DFT results

SnHf2Se6 (C2/m), 2D sheet, 1-layer-thick film
functional: rVV10
cleaving energy: 0.36 J/m2

Ni4Ti3 (R-3), Li_Ti defect, on 1 of 12 sublattice sites
functional: r2SCAN+rVV10
density of states within about 0.4 eV of the Fermi energy: 0.769 states/eV per atom